Compound; System; Method; Remark; Ti 2p3/2 binding energy shift relative to the substrate peak [eV]
bare (100) face of TiN; "surface Ti atom (bonded to 5 N, and to C of the adsorbate; 0.1 Å below the adsorbate-free surface's top heavy atom; one of 2 alike) beside the adsorbed product of the step RuCp2 → Ru(C5H5)* + C5H5*, coverage 0.86 × 10¹⁴ cm⁻²"; PBEsol ΔSCF on r²SCAN+rVV10 geometries; "its lab check passed, but had no case like this; the product may have lower forms"; 0.15
bare (001) surface of C54-TiSi2; "surface Ti atom (bonded to H and 8 Si, and to C of the adsorbate; level with the adsorbate-free surface's top heavy atom; one of 2 alike) beside intact adsorbed GaEt3, coverage 0.64 × 10¹⁴ cm⁻²"; PBEsol ΔSCF on r²SCAN+rVV10 geometries; "its lab check passed, but had no case like this; the thin slab distorts; the surface is metastable, as it has a lower form; at best metastable, as a reacted form is lower"; 0.45